formula & space group & system & functional & remark & top zone-centre optical mode [cm^-1] \\
\hline
AlIn2Sb2As & P3m1 & (0001) biaxial strain, ε = -1.2% & PET-MAD-S 1.6 (machine-learned potential) & without LO-TO splitting & 349 \\